Calculated properties

crystal & symmetry & system & functional & remark & oxygen-17 hyperfine interaction tensor eigenvalue closest to zero [MHz] & oxygen-17 hyperfine interaction tensor eigenvalue with the middle absolute value [MHz] & ¹⁷O A-tensor eigenvalue of largest magnitude [MHz] & core correction A$_{1c}$ to the ¹⁷O Fermi-contact hyperfine coupling [MHz] \\
\hline
monoclinic ZrO$_{2}$ & - & arsenic-for-zirconium substitution (AsZr), charge 0, spin 1/2, about C1 symmetry, nucleus: O with 1 As at 1.81 Å and 2 Zr at 2.16 to 2.21 Å, 1.81 Å from the atom with the most spin & DFT-HSE06 & this charge is never the stable one & -22.5 & -22.7 & -89.5 & 18.1 \\
beta-Ga$_{2}$O$_{3}$ & - & carbon interstitial defect ($\mathrm{C_{i}}$), charge +3, spin 1/2, about Cs symmetry, nucleus: O with 1 C at 1.35 Å and 1 Ga at 1.96 Å, 1.35 Å from the atom with the most spin & DFT-HSE06 & this charge is never the stable one & -36.8 & -37.6 & -72.1 & 6.94 \\
InGaZnO$_{4}$ & No. 10 & fluorine interstitial defect ($\mathrm{F_{i}}$), Ga and Zn ordered in rows, charge +2, spin 3/2, about Cs symmetry, nucleus: O with 1 Ga at 1.90 Å and 2 Zn at 1.98 to 2.02 Å, 6.61 Å from the atom with the most spin, mean of 2 alike & DFT-HSE06 & - & -0.41 & -0.51 & -57.9 & 16.5 \\
alpha-quartz SiO$_{2}$ & No. 154 & hydrogen interstitial defect next to a vacant oxygen site ($\mathrm{H_{i}}$–$\mathrm{Va_{O}}$), charge 0, spin 1/2, about C1 symmetry, nucleus: O with 2 Si at 1.62 to 1.64 Å, 1.64 Å from the atom with the most spin & DFT-HSE06 & this charge is never the stable one & -37.3 & -38.6 & -74.0 & 8.71 \\
α-Al$_{2}$O$_{3}$ & - & carbon-for-oxygen substitution (CO), charge -1, spin 1/2, about C2 symmetry, nucleus: O with 4 Al at 1.86 to 1.94 Å, 2.9 Å from the atom with the most spin, mean of 2 alike & DFT-HSE06 & - & -7.82 & -7.86 & -15.6 & 1.75 \\
anatase TiO2 & I41/amd & N on O's site next to interstitial H, charge +1, spin 1/2, about Cs symmetry, nucleus: O with 3 Ti at 1.93 to 1.98 Å, 3.09 Å from the atom with the most spin & DFT-HSE06 & this charge is never the stable one & -0.17 & -0.35 & -4.48 & 1.05 \\
HfZrO4 & Pc & Ti on Hf's site, polar orthorhombic phase, Hf and Zr in alternate (001) planes, charge +1, spin 1/2, about C1 symmetry, nucleus: O with 2 Hf at 2.02 to 2.20 Å and 1 Zr at 2.15 Å, 5.08 Å from the atom with the most spin & DFT-HSE06 & a lower, rearranged state exists & 0.18 & 0.22 & -7.93 & 2.19 \\
monoclinic HfO$_{2}$ & - & manganese-for-hafnium substitution (MnHf), charge +1, spin 2, about C1 symmetry, nucleus: O with 1 Mn at 1.86 Å and 2 Hf at 2.08 Å, 1.86 Å from the atom with the most spin & DFT-HSE06 & the ground state is unsure & -1.85 & -4.78 & 8.96 & -1.60 \\
c-In$_{2}$O$_{3}$ & - & gallium-for-indium substitution (GaIn), charge +1, spin 1/2, on the In site with 6 O at a mean 2.18 Å, about C1 symmetry, nucleus: O with 4 In at 2.12 to 2.32 Å, 2.69 Å from the atom with the most spin & DFT-HSE06 & - & 6.08 & 6.50 & -58.4 & 18.8 \\
HfSiO$_{4}$ & No. 141 & vacant oxygen site (VO), charge -1, spin 1/2, about Cs symmetry, nucleus: O with 1 Si at 1.63 Å and 2 Hf at 2.11 to 2.22 Å, 2.22 Å from the atom with the most spin & DFT-HSE06 & this charge is never the stable one & -8.46 & -8.48 & -15.7 & -0.01 \\
rock-salt MgO & - & oxygen divacancy (VO–VO), charge +1, spin 1/2, about D2h symmetry, nucleus: O with 6 Mg at 2.09 to 2.12 Å, 3.7 Å from the atom with the most spin, mean of 4 alike & DFT-HSE06 & - & 4.77 & 9.33 & 11.4 & 0.64 \\
sinoite (Si$_{2}$N$_{2}$O) & - & vacant oxygen site next to a carbon-for-nitrogen substitution (VO–CN), charge +2, spin 1/2, about C1 symmetry, nucleus: O with 2 Si at 1.62 Å, 2.81 Å from the atom with the most spin & DFT-HSE06 & - & -1.90 & -1.95 & -12.4 & 2.61 \\